formula; system; method; remark; desorption energy of the gaseous product [eV]
OH-terminated α-cristobalite SiO₂(101) with 4.9 OH nm⁻² as single silanols; "reaction O-AlMe2* + H2O2 → O-AlMe(OOH)* + CH4 (co-reactant's ligand exchange; following O-H* + AlMe3 → O-AlMe2* + CH4; the grafted Al is bonded to one O and one OH of the surface), in-plane supercell area of 1.63 nm²"; HSE06-D3(BJ)//r2SCAN+rVV10 with a CCSD(T) cluster correction; "not checked against measurements; includes a rearrangement after desorption"; -0.21